Simulation summary

formula, space group, case, theory, remark, smallest-magnitude principal component of the ⁷Li HFC tensor [MHz], intermediate-magnitude principal value of the ⁷Li hyperfine tensor [MHz], ⁷Li principal hyperfine coupling constant of largest magnitude [MHz]
indium gallium zinc oxide, P2/m, "defect pair of Li at the Zn position and F at the O position, Ga and Zn ordered in rows, charge +2, spin 1, on the O site with 3 In and 1 Zn at a mean 2.12 Å, about C1 symmetry, nucleus: Li with 4 O at 1.87 to 2.11 Å and 1 F at 2.04 Å, part of the defect, 1.96 Å from the atom with the most spin", hybrid DFT (HSE06), -, 0.29, -3.60, -5.00
quartz (silicon(IV) oxide), P3221, "interstitial Li, charge 0, spin 1/2, about C1 symmetry, nucleus: Li with 4 O at 1.82 to 2.03 Å and 1 Si at 2.58 Å, part of the defect, 2.68 Å from the atom with the most spin", hybrid DFT (HSE06), this charge is never the stable one; its structure isn't quite that of the measured centre, 1.52, 2.22, 4.42
wurtzite GaN, P63mc, "Li on Ga's site, charge 0, spin 1, about Cs symmetry, nucleus: Li with 4 N at 1.91 to 2.33 Å, part of the defect, 2.25 Å from the atom with the most spin", hybrid DFT (HSE06), -, -4.57, -5.67, -9.58